DFT results

cubic intermetallic CdAg2Sn [F-43m, cubic] by DFT (PBEsol) => enthalpy of formation 0.08 eV/atom
orthorhombic Sr2HfZrO6 (strontium hafnium zirconium oxide) [Pmna, orthorhombic] by MACE-MPA-0 (machine-learned potential) => enthalpy of formation -3.48 eV/atom
hexagonal intermetallic LaRu3Pb2 [P6/mmm, hexagonal], 6 GPa by DFT (PBEsol) => ΔV/V_0 -3.950 %
LiNbO3-type LiTaO3, uniaxial [11-20] strain of +1.5% by DFT (PBE) (remark: doubtful) => harmonic average of the effective mass of holes over crystal directions 2.187 mₑ
tetragonal SrGeN2 [P4/nmm, tetragonal] by optB88-vdW => enthalpy of formation -0.55 eV/atom
Cd2Zn2S3Se [Pm] by PBE+D3 => average volume per atom 23.2 Å^3/atom
monoclinic MgGeN2 [P21/c, monoclinic] by SevenNet-0 (machine-learned potential) => enthalpy of formation -0.56 eV/atom
trigonal Ge3Si [P3m1, trigonal], +2.4% (0001) biaxial strain by MACE-MPA-0 (machine-learned potential) (remark: without LO-TO splitting) => highest phonon wavenumber at q = 0 (without LO–TO splitting) 317 1/cm
monoclinic KFeTe2 (potassium iron telluride) [C2/c, monoclinic], +3% (010) biaxial strain by DFT (PBE) => maximum local spin moment 2.965 Bohr magnetons, E_strain 6.087 meV per atom, mean in-plane normal stress in the tension-positive convention 0.900 GPa
hexagonal intermetallic Ir3Co3Al2 [P-6m2, hexagonal] by DFT (r2SCAN) => DOS within ~0.2 eV of E_F 0.734 states/eV per atom, spin polarization near the Fermi level -52.23 %, maximum local spin moment 1.958 Bohr magnetons
CdBe5Sb4 [P-42m] by revTPSS => theoretical energy band gap 0.00 eV
trigonal Sn2GeTe3 [P-3m1, trigonal], uniaxial [1-100] strain of +1.2% by DFT (LDA) => a-axis lattice constant 4.307 Å, c 10.70 Å, ρ 6.745 g/cc, average nearest-neighbor distance ⟨d_NN⟩ 3.027 Å, shortest Te–neighbor distance in the first coordination shell 2.955 Å, maximum first-shell Te–neighbour separation r_max 3.107 Å
tetragonal Ba4EuHf4S13 (barium europium hafnium sulfide) [I4/mmm, tetragonal] by PBE+U => enthalpy of formation -2.13 eV/atom
cubic RbPbI3 [Pm-3m, cubic], constrained to the CsPbI3 lattice by PBEsol0 => theoretical energy band gap 2.49 eV
monoclinic Ge3SiO8 [C2/m, monoclinic], uniaxial [001] strain of +2% by DFT (r2SCAN) => maximum first-shell Ge–neighbour separation r_max 1.929 Å, average transverse strain -0.621 %
rhombohedral Ga5As4Sb [R3m, rhombohedral], uniaxial [0001] strain of +2.4% by PBE0 => theoretical energy band gap 0.92 eV